First-principles data

We ran r²SCAN+rVV10 on Cs2Rb3K4As3 (P-3m1) and found that its volume is 35.0 A^3/atom.
We ran HSE06 on monoclinic ZnThWO6 (Cm) and found that its theoretical bandgap is 3.53 eV.